Relaxed structures from a DFT study of an O vacancy holding one H in amorphous In-Ga-Sn-Zn oxide (In:Ga:Sn:Zn = 2:1:1:2)

They can include metastable forms and reference structures, such as a clean host or a free molecule. Learned potentials proposed many of the starting structures, and made any amorphous part.

A periodic cell (Ga10HIn20O84Sn10Zn20, charge +1), relaxed in HSE06:
145
Lattice="12.0614 0 0 0 12.0614 0 0 0 12.0614" pbc="T T T"
O 10.274 9.575 0.041
In 5.422 1.851 0.066
O 2.002 2.899 0.188
O 0.577 8.164 0.239
Sn 0.201 10.21 0.195
O 5.21 10.64 0.161
O 3.69 0.717 0.48
O 2.883 5.681 0.538
O 11.281 3.004 0.836
O 3.704 8.314 0.827
Ga 2.137 7.394 0.855
Zn 6.823 9.998 0.921
O 6.64 7.941 1.022
In 1.015 4.476 1.109
O 9.068 5.068 1.094
Zn 11.636 1.195 1.464
O 6.419 5.128 1.456
Zn 8.402 0.295 1.726
O 4.59 3.107 1.651
Zn 4.442 5.072 1.721
Zn 3.935 10.849 1.726
Sn 2.873 2.08 1.864
Ga 10.202 3.969 1.954
O 9.972 7.461 1.999
Ga 5.043 8.06 2.042
O 6.75 1.4 2.107
In 7.937 6.504 2.065
Zn 9.718 9.409 2.075
O 11.906 10.019 2.196
O 7.974 10.467 2.285
O 1.278 1.034 2.474
Zn 6.502 3.427 2.498
O 11.645 4.968 2.595
O 10.14 0.645 2.711
O 1.604 7.322 2.659
O 2.155 3.802 2.807
O 3.869 0.545 3.036
O 5.159 9.586 3.028
O 2.469 10.381 3.024
O 4.423 6.63 3.102
Ga 1.183 9.115 3.303
O 9.445 3.233 3.433
In 11.375 6.737 3.561
Zn 10.945 11.167 3.56
In 5.837 0.552 3.767
O 7.275 7.329 3.85
Sn 2.108 0.038 4.066
O 9.595 9.821 4.076
H 7.934 0.735 4.234
Ga 9.313 1.544 4.2
O 6.311 4.431 4.202
Ga 2.64 6.652 4.246
In 7.493 9.504 4.351
O 11.998 8.47 4.504
In 1.205 3.741 4.683
Sn 5.712 6.272 4.798
O 0.365 11.397 4.789
O 2.114 1.862 4.926
O 1.038 5.845 4.922
O 2.549 8.398 4.905
O 10.036 6.068 5.111
In 4.226 9.661 5.058
O 6.039 10.957 5.083
O 5.349 1.853 5.245
Zn 9.767 4.123 5.158
O 3.806 5.702 5.406
O 10.347 1.044 5.694
O 5.592 8.121 5.701
Zn 10.436 9.138 5.651
O 3.096 11.368 5.693
O 8.512 2.821 5.855
O 11.577 3.758 5.941
In 6.533 3.379 6.054
In 3.576 2.036 6.348
Zn 8.505 6.786 6.291
Zn 1.196 8.306 6.289
O 8.385 8.767 6.296
Ga 11.701 12.035 6.351
O 6.803 5.659 6.496
O 8.278 11.602 6.561
In 11.495 5.909 6.755
Zn 6.199 11.963 6.837
O 1.986 3.459 6.974
O 11.399 8.002 7.022
O 10.841 10.57 7.066
Sn 8.938 1.282 7.256
O 4.778 3.609 7.373
In 3.15 5.149 7.38
O 3.903 9.341 7.415
O 0.558 0.929 7.595
O 6.954 1.578 7.58
Ga 8.439 10.134 7.593
O 4.352 0.705 7.746
O 1.716 6.72 7.665
Sn 0.115 2.915 7.81
O 9.467 5.917 7.799
In 5.705 8.48 7.825
In 2.962 11.197 7.873
O 1.399 9.678 8.026
O 10.169 2.564 8.131
O 6.602 10.399 8.267
O 4.57 6.362 8.417
O 11.85 4.823 8.476
Sn 6.392 5.568 8.549
Zn 2.771 8.18 8.499
Sn 11.532 9.373 8.572
O 7.218 3.85 8.749
Zn 9.258 4.219 8.706
O 7.262 7.366 8.72
In 5.492 2.204 8.932
O 9.415 9.413 9.014
Zn 9.424 7.268 9.185
O 9.07 0.272 9.258
O 2.462 4.618 9.684
In 0.873 6.154 9.714
O 11.412 7.689 9.77
O 3.869 10.897 9.843
O 2.218 0.949 9.919
O 0.377 2.64 9.87
Zn 0.255 0.64 10.122
O 5.328 8.746 10.104
O 11.523 10.758 10.055
Sn 5.884 10.772 10.226
O 2.639 7.428 10.325
O 6.231 0.689 10.377
Ga 2.372 2.808 10.424
O 4.32 2.88 10.502
In 8.435 1.744 10.642
O 9.331 3.662 10.57
In 3.934 5.737 10.636
O 6.031 5.747 10.662
Sn 9.457 10.808 10.655
In 6.958 7.737 10.941
Zn 11.18 3.665 10.997
O 8.862 6.915 11.043
O 7.608 9.965 11.039
Zn 3.602 9.105 11.092
Ga 2.933 11.892 11.134
O 12.001 5.482 11.566
O 7.155 2.802 11.816
Zn 7.705 4.618 11.774
O 2.162 10.381 11.837
O 0.02 0.114 12.033
O 9.054 0.24 11.954
In 10.709 7.23 11.994
